compound, case, functional, remark, result
the gas-phase dissociation AsS2⁻ → AsS + S⁻, -, ωB97M-V//ωB97X-D3(BJ), not checked against measurements, ΔE of dissociation at 0 K 3.74 eV
glassy InGaZnO4, "Zn atom (with a share of the trapped electrons; neighbours O at 1.94, 1.99 and 1.99 Å; nearest metal In at 2.58 Å; 2.2 Å from the defect) at an O vacancy holding one H (charge -1; as H on metal; the missing O was bonded to 1 In and 3 Zn; nearest metals In at 1.4 Å, Zn at 2.2 Å, Zn at 2.4 Å, Zn at 3.0 Å and In at 3.2 Å)", HSE06 ΔSCF on r²SCAN geometries, "not checked against measurements; a learned potential made the glass; metals trap two of the electrons, and in HSE06 such forms are almost never as stable as charge +1; includes a lasting rearrangement of the glass; without the cell's charged background, about 0.2 eV higher per unit of positive charge", Zn 2p core-level shift (CLS) from the mean Zn binding energy in the pristine film -0.58 eV
bimolecular gas-phase abstraction step H + Hf(CH3O)4 → Hf(CH3O)3(HCHO) + H2, -, PBE0-D3(BJ)//ωB97X-D3(BJ), the same calculation in ωB97M-V missed its lab check on transition metals' reaction enthalpies, ΔH of reaction at 298 K -37.2 kJ/mol
diamond (carbon), "point defect Fe(i), defects of charge -2 at 1×10²⁰ cm⁻³, 300 K, single-mode relaxation time approximation, no scattering by free electrons or holes", HSE06 (partly with r²SCAN force constants) + T-matrix and Boltzmann transport, "the same calculation in r2SCAN missed its lab check on dopants that give free carriers; from a small supercell, whose images affect the defect strongly", frequency up to which the spectral thermal conductivity integrates to 50% of κ_lat 3.7 THz; phonon MFP Λ at κ_cum/κ_L = 50% 2300 nm